In6Al3GaP4As6 in Pm by SCAN (remark: doubtful: it includes the strain energy of another functional's geometry) -> E_mix (ref. In3Ga2P2As3 and In3Al2P2As3, both R3m) -2.585 meV/atom